DFT results

When rhombohedral MgFeGe(PO4)3 in R3c, No. 161 is calculated with r2SCAN+U, the rigidity modulus is 69 GPa and the Young modulus is 180 GPa.

When CrZrV2O6 in R3 is calculated with r²SCAN, the rigidity modulus is 87 GPa and the Young modulus is 228 GPa.

When rhombohedral Li2Mg2SiTe in R-3m, No. 166 is calculated with r²SCAN, the rigidity modulus is 33 GPa and the Young modulus is 79 GPa.

We ran r²SCAN on cubic KBaYMoO6 in F-43m, No. 216 and found that its rigidity modulus is 80 GPa and its Young modulus is 202 GPa.

When orthorhombic Ti3Sn is calculated with r²SCAN, the rigidity modulus is 53 GPa and the Young modulus is 137 GPa.

When tetragonal MgAl7O in P4/nmm, No. 129 is calculated with r²SCAN, the rigidity modulus is 40 GPa and the Young modulus is 98 GPa.

When β-MgMoO4 in C2/m, No. 12 is calculated with r2SCAN+U, the rigidity modulus is 34 GPa and the Young modulus is 91 GPa.

We ran r2SCAN+rVV10 on trigonal MgZrTe2IBr in P3m1, No. 156 and found that its rigidity modulus is 14 GPa and its Young modulus is 35 GPa.

When tetragonal ZrP2O6S in I-42d, No. 122 is calculated with r2SCAN+rVV10, the rigidity modulus is 47 GPa and the Young modulus is 118 GPa.

We ran r2SCAN+rVV10 on rhombohedral CdInPS in R3m, No. 160 and found that its rigidity modulus is 25 GPa and its Young modulus is 67 GPa.

We ran r2SCAN+rVV10 on cubic CdS in F-43m, No. 216 and found that its rigidity modulus is 16 GPa and its Young modulus is 44 GPa. In experiments on CdS (P63mc), the shear modulus is 15 GPa and the Young's modulus is 41 GPa (polycrystal, 298 K).

We ran r2SCAN+rVV10 on orthorhombic K4Ag2InAlAs4 in I222, No. 23 and found that its rigidity modulus is 17 GPa and its Young modulus is 43 GPa.